Formula; Space group; Case; Theory; Remark; Result
monoclinic HfO2; -; nearest-neighbor Sr_Hf–Si_Hf pair, charge -1, spin 1/2, about C1 symmetry, nucleus: O with 1 O at 2.08 Å and 3 Hf at 2.10 to 2.16 Å, with the most spin; DD-PBE0 on HSE06 geometries; this charge is never the stable one; "isotropic ¹⁷O hyperfine constant A_iso -76.1 MHz; anisotropic part b of the ¹⁷O hyperfine interaction (A∥ = a_iso + 2b) -82.6 MHz; ¹⁷O NQCC -6.85 MHz; N↑ − N↓ in the atom's Voronoi cell 0.500 electrons"
bixbyite In2O3; Ia-3; N on O's site next to Sn on In's site, charge +1, spin 1/2, on the In site with 6 O at a mean 2.18 Å, about C1 symmetry, nucleus: O with 4 In at 2.16 to 2.23 Å, 2.81 Å from the atom with the most spin; r²SCAN on HSE06 geometries; in a test radical the isotropic part was over 25% off the all-electron value; "isotropic ¹⁷O hyperfine constant A_iso -14.4 MHz; anisotropic part b of the ¹⁷O hyperfine interaction (A∥ = a_iso + 2b) -9.75 MHz"
HfZrO4; Pc; Si on Hf's site next to a vacancy of O, polar orthorhombic phase, Hf and Zr in alternate (001) planes, charge -1, spin 1/2, on the O site with 2 Hf and 1 Zr at a mean 2.11 Å, about C1 symmetry, nucleus: O with 1 Si at 1.72 Å and 2 Zr at 2.09 to 2.22 Å, 1.72 Å from the atom with the most spin; PBEsol on HSE06 geometries; -; "isotropic ¹⁷O hyperfine constant A_iso -3.35 MHz; anisotropic part b of the ¹⁷O hyperfine interaction (A∥ = a_iso + 2b) -3.82 MHz; ¹⁷O NQCC -3.18 MHz; N↑ − N↓ in the atom's Voronoi cell 0.042 electrons"
β-Ga2O3; C2/m, monoclinic; nearest-neighbor Va_Ga–Sn_Ga pair, charge -1, spin 1/2, on the Ga site with 4 O at a mean 1.84 Å and the Ga site with 4 O at a mean 1.84 Å, about Cs symmetry, nucleus: O with 3 Ga at 1.86 to 2.04 Å, 2.73 Å from the atom with the most spin, mean of 2 alike; r²SCAN on HSE06 geometries; "this charge is never the stable one; in a test radical the isotropic part was over 25% off the all-electron value"; "isotropic ¹⁷O hyperfine constant A_iso -4.58 MHz; anisotropic part b of the ¹⁷O hyperfine interaction (A∥ = a_iso + 2b) -6.50 MHz"
α-Al2O3; R-3c; Pt on Al's site, charge -1, spin 1, about C3 symmetry, nucleus: O with 3 Al at 1.81 to 1.95 Å and 1 Pt at 2.22 Å, 2.22 Å from the atom with the most spin, mean of 3 alike; DD-PBE0 on HSE06 geometries; -; "isotropic ¹⁷O hyperfine constant A_iso -40.2 MHz; anisotropic part b of the ¹⁷O hyperfine interaction (A∥ = a_iso + 2b) -9.09 MHz; ¹⁷O NQCC 2.22 MHz; N↑ − N↓ in the atom's Voronoi cell 0.101 electrons"
monoclinic ZrO2; P21/c; Ca on Zr's site, charge -1, spin 1/2, about C1 symmetry, nucleus: O with 3 Zr at 2.05 to 2.22 Å, 2.68 Å from the atom with the most spin; HSE06 hybrid DFT; this charge is never the stable one; "isotropic ¹⁷O hyperfine constant A_iso -11.9 MHz; anisotropic part b of the ¹⁷O hyperfine interaction (A∥ = a_iso + 2b) -9.87 MHz; ¹⁷O NQCC -1.49 MHz; quadrupolar asymmetry parameter ηQ 0.78; N↑ − N↓ in the atom's Voronoi cell 0.056 electrons; s-projected spin magnetization within the atom's PAW sphere 0.002 electrons"
HfSiO4; I41/amd; P on Si's site next to a vacancy of Si, charge 0, spin 1/2, about C1 symmetry, nucleus: O with 1 Si at 1.63 Å and 2 Hf at 2.13 to 2.23 Å, 2.66 Å from the atom with the most spin; PBEsol on HSE06 geometries; -; "isotropic ¹⁷O hyperfine constant A_iso -7.17 MHz; anisotropic part b of the ¹⁷O hyperfine interaction (A∥ = a_iso + 2b) -4.02 MHz; N↑ − N↓ in the atom's Voronoi cell 0.023 electrons"
quartz (SiO2); P3_221, trigonal; nearest-neighbor Sn_Si–Sn_Si pair, charge -1, spin 1/2, about C1 symmetry, nucleus: O with 1 Si at 1.59 Å and 1 Sn at 1.95 Å, 3.35 Å from the atom with the most spin; HSE06 hybrid DFT; a lower, rearranged state exists; "isotropic ¹⁷O hyperfine constant A_iso -19.7 MHz; anisotropic part b of the ¹⁷O hyperfine interaction (A∥ = a_iso + 2b) -4.27 MHz; ¹⁷O NQCC -5.02 MHz; quadrupolar asymmetry parameter ηQ 0.62; N↑ − N↓ in the atom's Voronoi cell 0.026 electrons; s-projected spin magnetization within the atom's PAW sphere 0.002 electrons"
magnesium oxide MgO; -; nearest-neighbor Va_O–Ga_Mg pair, charge 0, spin 1/2, about C4v symmetry, nucleus: O with 6 Mg at 2.10 to 2.11 Å, 4.51 Å from the atom with the most spin, mean of 4 alike; PBEsol on HSE06 geometries; -; "isotropic ¹⁷O hyperfine constant A_iso -26.8 MHz; anisotropic part b of the ¹⁷O hyperfine interaction (A∥ = a_iso + 2b) -2.80 MHz; N↑ − N↓ in the atom's Voronoi cell 0.023 electrons"
zircon-type ZrSiO4; -; nearest-neighbor La_Zr–F_O pair, charge -1, spin 1/2, about Cs symmetry, nucleus: O with 1 Si at 1.60 Å, 1 Zr at 2.19 Å and 1 La at 2.32 Å, 2.19 Å from the atom with the most spin; HSE06 hybrid DFT; this charge is never the stable one; "isotropic ¹⁷O hyperfine constant A_iso 2.28 MHz; anisotropic part b of the ¹⁷O hyperfine interaction (A∥ = a_iso + 2b) -0.59 MHz; ¹⁷O NQCC -2.87 MHz; quadrupolar asymmetry parameter ηQ 0.31; N↑ − N↓ in the atom's Voronoi cell 0.010 electrons; p contribution to the site's PAW-sphere spin magnetisation -0.002 electrons"
4H-SiC; -; nearest-neighbor O_C–C_Si pair, 4H polytype, charge +1, spin 1/2, on the hexagonal site of C and the quasi-cubic site of Si, about Cs symmetry, nucleus: O with 3 Si at 1.83 Å, part of the defect, 2.79 Å from the atom with the most spin; PBEsol on HSE06 geometries; -; "isotropic ¹⁷O hyperfine constant A_iso -45.6 MHz; anisotropic part b of the ¹⁷O hyperfine interaction (A∥ = a_iso + 2b) -1.13 MHz; ¹⁷O NQCC 6.31 MHz; N↑ − N↓ in the atom's Voronoi cell 0.019 electrons"
zinc oxide ZnO; -; nearest-neighbor F_O–Ag_Zn pair, charge +1, spin 1/2, about Cs symmetry, nucleus: O with 4 Zn at 1.94 to 2.04 Å, 3.04 Å from the atom with the most spin; PBEsol on HSE06 geometries; -; "isotropic ¹⁷O hyperfine constant A_iso -13.4 MHz; anisotropic part b of the ¹⁷O hyperfine interaction (A∥ = a_iso + 2b) -2.11 MHz; ¹⁷O NQCC -0.45 MHz; N↑ − N↓ in the atom's Voronoi cell 0.016 electrons"